{"formula": "RbK₂Bi", "sg": "P6̄m2", "xc": "WC", "remark": "doubtful: it includes the strain energy of another functional's geometry", "ΔHf [eV atom⁻¹]": -0.47}
{"formula": "D019 Ti3Sn", "sg": "P63/mmc", "case": "(0001) surface, 9.4 Å film", "xc": "DFT (LDA)", "DOS near EF (about ±0.2 eV) [states/eV per atom]": 1.466}
{"formula": "InGa₃As₂Sb₂", "sg": "Fmm2", "xc": "PET-MAD-S 1.6 (machine-learned potential)", "volume [Å³ per atom]": 27.1}
{"formula": "SrV₃O₇", "sg": "Pmmn", "case": "substitutional bismuth on the vanadium site (9-fold site), 1 out of 12", "xc": "r²SCAN+rVV10", "computed largest gap near EF [eV]": 1.024, "computed ε(lowest unoccupied) − ε(highest occupied) [eV]": 0.063}
{"formula": "Ge₄Si", "sg": "Cm", "case": "neutral silicon-site vacancy (site 2 of 2), periodic cell with 50 atoms", "xc": "DFT-r2SCAN", "average nearest-neighbor outward relaxation at the defect site [Å]": -0.239, "largest displacement of a host atom [Å]": 0.336}
{"formula": "Y₃Sc₃In₂N₈", "sg": "P2/m", "case": "substitutional carbon on the nitrogen site (next to 1 In, 2 Sc and 3 Y), 1 out of 16", "xc": "r²SCAN+D3(BJ)-ATM", "substitution energy [eV]": 4.01}
{"formula": "BeCuAgCl₄", "sg": "I4̄", "xc": "DFT-r2SCAN", "ΔHf [eV atom⁻¹]": -1.03}
{"formula": "LaPdCuSn₂ (010)", "sg": "P2₁/m", "case": "8.9 Å thick film", "xc": "DFT-r2SCAN", "surface energy [J m⁻²]": 1.05}
{"formula": "Cu", "sg": "Fm-3m", "case": "Be substituting for Cu, 6.25% Be", "xc": "PBEsol+D3(BJ)", "DOS near EF (about ±0.4 eV) [states/eV per atom]": 0.285}
{"formula": "Co₅B₂Si", "sg": "Fmmm", "case": "neutral boron on the silicon site, periodic cell with 32 atoms", "xc": "DFT-HSE06", "remark": "doubtful: the cells may be in different spin or electronic states, so their differences needn't come from the stated change", "DOS near EF (about ±0.4 eV) [states/eV per atom]": 0.170, "spin polarization near the Fermi level [%]": 7.31, "M_tot per cell [Bohr magnetons]": 28.89, "largest local spin magnetic moment μ_spin [Bohr magnetons]": 1.738}
{"formula": "La₃InO₆", "sg": "Cmc2₁", "case": "substitutional sulfur on the oxygen site (site 4 of 4), 1 out of 24", "xc": "DFT-HSE06", "a [Å]": 9.507, "unit cell dimension b [Å]": 12.03, "cell parameter along the c axis [Å]": 5.858, "avg. dopant–NN distance [Å]": 2.405, "volume change per atom [%]": 2.397}
{"formula": "Y₃Ir₂In₄", "sg": "P6̄", "case": "neutral iridium on the yttrium site, vs. pure elements, 27 atoms/cell", "xc": "vdW-DF-cx", "remark": "doubtful: it includes the strain energy of another functional's geometry", "E_f [eV]": 3.58}